Computed values

Crystal & Case & Theory & Remark & Mean cation–OH bond distance for 2-fold coordinated OH at the surface [Å] & Average Bader charge on surface OH groups coordinated to 2 metal atoms [e] \\
\hline
cubic-derived (Fm-3m) ZrO$_{2}$ (111) film with 5 layers of metal ions and vacuum on both sides & 1 HF adsorbed on each surface per 45 Å² cell & r2SCAN+rVV10 & not checked against measurements; the film left that phase as it relaxed, and what it became depends on the search & 2.31 & -0.72 \\